Computed values

At the r2SCAN+rVV10 level, an isolated slab with 6 metal-atom layers built from bulk P21/c ZrO₂ in the (001) orientation (biaxial strain ε = +3%, bare surfaces) (remark: not checked against measurements) shows a mean bond length of O bound to 2 cations (at the surface) of 2.06 Å, a mean Bader charge of O bound to 2 cations (at the surface) of -1.28 e, a mean bond length of O bound to 3 cations (at the surface) of 2.11 Å and a mean Bader charge of O bound to 3 cations (at the surface) of -1.33 e. At the r2SCAN+rVV10 level, an isolated slab with 7 metal-atom layers built from bulk P21/c HfO₂ in the (110) orientation (pristine surface) (remark: not checked against measurements) shows a mean bond length of O bound to 2 cations (at the face with the lower vacuum level) of 1.98 Å, a mean Bader charge of O bound to 2 cations (at the face with the lower vacuum level) of -1.25 e, a mean bond length of O bound to 3 cations (at the face with the lower vacuum level) of 2.10 Å and a mean Bader charge of O bound to 3 cations (at the face with the lower vacuum level) of -1.31 e. According to r2SCAN+rVV10, an unsupported (001) nanosheet comprising 6 cationic layers of orthorhombic Pca21-Hf₀.₅Zr₀.₅O₂ (c-axis bulk polarization, alternating hafnium and zirconium planes, uncovered surfaces, face polarity assigned as cut) (remark: not checked against measurements; the film left that phase as it relaxed, and what it became depends on the search) has a mean bond length of O bound to 2 cations (at the polarization's positive face) of 2.02 Å, a mean Bader charge of O bound to 2 cations (at the polarization's positive face) of -1.27 e, a mean bond length of O bound to 3 cations (at the polarization's positive face) of 2.09 Å and a mean Bader charge of O bound to 3 cations (at the polarization's positive face) of -1.32 e. According to r2SCAN+rVV10, a free-standing rutile (P42/mnm) TiO₂(001) slab with 16 cation layers (pristine surface) (remark: not checked against measurements) has a mean bond length of O bound to 2 cations (at the surface) of 1.86 Å and a mean Bader charge of O bound to 2 cations (at the surface) of -1.13 e.